Calculated properties

Calculations on a pair made of a hafnium-on-silicon substitution and a carbon-on-silicon substitution in β-Si₃N₄ (charge state +1, C1 symmetry) with RPBE at r2SCAN's lattice yield a mean distance from C to 3 N neighbours (for the defect's C) of 1.374 Å.